Computed values

crystal; space group; theory; RI (long-wavelength limit); optical permittivity ε_opt; real refractive index (589 nm); double refraction at long wavelengths; birefringence at 589 nm; absorption threshold for vertical transitions at α = 1 μm⁻¹ [eV]
trigonal CuYSeS; P3m1, No. 156; r²SCAN shifted to the HSE06 gap; 2.71; 7.35; 3.01; 0.026; 0.030; 2.79